Ba2SrGa [P4/mmm], (110) surface, 8.7 Å film by hybrid DFT (HSE06) (remark: doubtful: it includes the strain energy of another functional's geometry) => surface formation energy 0.4 J/m²
TaRhAl2 [P4/mmm, no. 123] by DFT (r2SCAN) (remark: doubtful) => Fermi velocity averaged over the Fermi surface 5.497 10⁵ m/s
SrCaS2O8 [P-3m1, no. 164], N at the O position (N_{O}) (1-fold site), 1/24 substitution by MS1 (remark: doubtful: it includes the strain energy of another functional's geometry) => energy of substitution 5.3 eV
AuInSb [F-43m], (110) surface, 7.1 Å film by r²SCAN+SOC (remark: doubtful: it includes the strain energy of another functional's geometry) => surface formation energy 0.4 J/m²
IrRh2NiAl4 (10-10) [R-3m, no. 166], 3.6 Å thick film by r²SCAN+rVV10 => workfunction 4.5 eV
LaIr2In2 (100) [I4/mmm, no. 139], 8.6 Å thick film by DFT (r2SCAN) => surface formation energy 1.1 J/m²
Zr2Ti3Si4 [P21/c], (010) surface, 6.8 Å film by hybrid DFT (HSE06) (remark: doubtful: it includes the strain energy of another functional's geometry) => surface formation energy 2.5 J/m²
ZnHfN2 (11-20) [P3m1, no. 156], 6.5 Å thick film by hybrid DFT (HSE06) => VBM depth below vacuum 4.9 eV
Na3InCl6 [R-3, no. 148], Br at the Cl position (Br_{Cl}), 1/18 substitution by DFT (r2SCAN) => energy of substitution 0.4 eV
ScAgSe2 [R3m, no. 160], neutral Sc vacancy (V_{Sc}), 28-atom supercell by hybrid DFT (HSE06) => calculated largest energy gap near the Fermi level 1.781 eV, calculated energy gap between occupied and unoccupied states 0.000 eV
cupric molybdate [Cmcm, no. 63] by DFT (r2SCAN) => unit-cell edge length a 5.631 Å, lattice parameter b 9.241 Å, c-axis length 5.885 Å
Ge3Se2Te [P3m1, no. 156], P at the Se position (P_{Se}) (site 2 of 2), 1/8 substitution by DFT (r2SCAN) (remark: doubtful: it includes the strain energy of another functional's geometry) => energy of substitution 0.9 eV
YAuCuSi2 (100) [I-4m2, no. 119], 12.1 Å thick film by HSEsol (remark: doubtful: it includes the strain energy of another functional's geometry) => surface formation energy 1.7 J/m²
Ta2MoN3 [P-6m2, no. 187], P at the N position (P_{N}) (next to 6 Ta), 1/12 substitution by r²SCAN+rVV10+SOC => mean density of states in a window of roughly ±0.4 eV centred on EF 0.315 states/eV per atom
CoGaGe [Pnma] by DFT (PBEsol) => mean density of states in a window of roughly ±0.4 eV centred on EF 0.581 states/eV per atom
Sn5Ge3O8 [Pmm2, no. 25], Sb at the Sn position (Sb_{Sn}) (site 4 of 5), 1/10 substitution by hybrid DFT (HSE06) (remark: doubtful: it includes the strain energy of another functional's geometry) => energy of substitution 1.5 eV
La6NbO12 [R-3], Sr substituting for La, 1 in 12 by DFT (r2SCAN) (remark: doubtful: the average over energy may be far from the value at the Fermi level itself, and can even change the other way) => mean density of states in a window of roughly ±0.4 eV centred on EF 0.897 states/eV per atom
B1 lead monotelluride, Re at the Pb position (Re_{Pb}), doped with 3.7% rhenium by DFT (r2SCAN) => unit-cell edge length a 6.500 Å, mean distance between the dopant and its 6 nearest neighbours 2.787 Å, relative change in volume per atom -1.585 %
H2MgHgO2F2 [Pm] by DFT (PBEsol) => compression modulus 78 GPa
MgZr2Ti [P4/mmm, no. 123] by PBEsol+DMFT => largest local d moment surviving at long times in the paramagnet 0.081 μ_B, largest instantaneous d-shell moment m_inst 1.626 μ_B, mass enhancement factor 1.035
Mg2YNi (010) [Cmcm, no. 63], 9.9 Å thick film by DFT (PBEsol) => surface formation energy 1.0 J/m²
Cs2PdTe2 [Pbam, no. 55], Ga at the Pd position (Ga_{Pd}), 1/8 substitution by PET-OMAD-S (machine-learned potential) => energy of substitution 0.7 eV
Pd8Au (100) [I4/mmm, no. 139], 16.5 Å thick film by hybrid DFT (HSE06) (remark: doubtful: it includes the strain energy of another functional's geometry) => surface formation energy 1.5 J/m²
HfTiN2 [R-3m, no. 166] by DFT (r2SCAN) => unit-cell edge length a 3.120 Å, c-axis length 15.11 Å
FeMn2CoNi8 [P-31m, no. 162] by hybrid DFT (HSE06) => formation enthalpy -0.1 eV/atom
LaIr2SnSb [Cmme, no. 67], In at the Sn position (In_{Sn}), 1/6 substitution by r²SCAN+SOC => mean density of states in a window of roughly ±0.4 eV centred on EF 0.570 states/eV per atom
Sc3Rh2In3 [P-62m, no. 189], Ru at the Rh position (Ru_{Rh}), 1/6 substitution by DFT (r2SCAN) => mean density of states in a window of roughly ±0.4 eV centred on EF 0.601 states/eV per atom
MgHf4Zn5 [P4/mmm], (110) surface, 4.6 Å film by hybrid DFT (HSE06) => calculated band gap Eg 0.0 eV
KGeVCl6 [P312, no. 149], neutral Cl self-interstitial (Cl_{i}), 27-atom supercell by PBEsol+SOC => net μ_spin per cell 4.999 μ_B, highest spin magnetic moment among all atomic sites 1.692 μ_B, largest single-atom μ_orb (magnitude) 0.074 μ_B
Ba2BiNbO6 [I4/m], neutral O vacancy (4-fold site), 40-atom cell, from the pure elements by MACE-MPA-0 (machine-learned potential) => E_f 4.0 eV
LaCrS3 (010) [Pnma, no. 62], 5.7 Å thick film by hybrid DFT (HSE06) => magnetic moment per atom 0.6 μB per atom
Ru3CuNiAl5 [Pm, no. 6] by DFT (LDA) (remark: doubtful: it includes the strain energy of another functional's geometry) => ΔE_mix vs. P2/m Ru3Ni2Al5 and P2/m Ru3Cu2Al5 -2.892 meV per atom